Simulation summary

pristine tantalum (110) substrate, C atom (in C10H8Mg; bonded to H, 2 C and Mg; one of 5 alike) of reacted MgCp2 (split into C10H8Mg (on Ta) and 2 × H (on Ta)), surface coverage 0.81 nm⁻² by RPBE ΔSCF on r2SCAN+rVV10 geometries (remark: its lab check passed, but had no case like this; other products may be lower) -> core-level C 1s binding energy (from the Fermi level, calibrated to one measured line) 284.40 eV
clean amorphous Al2O3 surface, C atom (in C2H6In; bonded to 3 H and In; one of 2 alike) of reacted InMe3 (split into C2H6In (on O) and CH3 (on Al)), surface coverage 0.90 nm⁻² by r2SCAN ΔSCF on r2SCAN+rVV10 geometries (remark: its lab check passed, but had no case like this; one small patch, and a learned potential made the glass; other products may be lower) -> core-level C 1s binding energy (from the vacuum level of the adsorbate-free surface, calibrated to one measured line) 289.37 eV